Simulation summary

compound	symmetry	method	volume per atom [Å³ per atom]
orthorhombic Zr5In	No. 65	DFT-PBEsol	22
rhombohedral YInSe2	No. 166	optPBE-vdW	29